normal Ge-Ge bond near the interface between nitrided GeO2 and Ge(001), 1.1 Å into the Ge from interface 2, at a site bonded to 3 Ge + 1 N; HSE06 (remark: one site in one model; shallow levels aren't counted); equilibrium charge state for any Fermi level position in the Ge gap: 0.00 e